crystal & space group & system & method & remark & result \\
\hline
WMoO6 (tungsten molybdenum oxide) & P4/nmm, tetragonal & - & PET-MAD-S 1.6 (machine-learned potential) & - & atomic volume 14.1 Å³ per atom \\
As3Ga7N4 & R3m, rhombohedral & - & LDA & - & ΔHf -0.34 eV atom⁻¹ \\
Hg4ZnS5 (mercury zinc sulfide) & I-4m2, tetragonal & - & Stillinger-Weber (force field) & - & G_Hill 21.81 GPa; E_VRH 59.44 GPa; second-order elastic constant C11 112.2 GPa; second-order elastic constant C12 48.00 GPa; second-order elastic constant C13 58.37 GPa; second-order elastic constant C33 94.96 GPa \\
anatase-type O2Zr & - & -0.5% uniaxial strain along [001] & rigid-ion Morse (force field) & - & E_strained − E_unstrained 0.201 meV atom⁻¹; uniaxial stress σ (positive in tension) -0.903 GPa \\
Ni4SiGe3 & Pm & - & r²SCAN & - & density of electronic states g(E) within roughly 0.2 eV on either side of the Fermi level 0.253 states/eV per atom \\
HfZrSe4 & P-4m2 & - & PW91 & doubtful: the gap is so narrow that the bands may be inverted & average electron effective mass 0.44 m₀ \\
PbS4SiZn & R3m, rhombohedral & - & PBEsol & - & density of electronic states g(E) within roughly 0.2 eV on either side of the Fermi level 0.258 states/eV per atom \\
Ta2Nb3N5 (tantalum niobium nitride) & P-6m2, hexagonal & - & r²SCAN & doubtful & density of electronic states g(E) within roughly 0.2 eV on either side of the Fermi level 0.042 states/eV per atom \\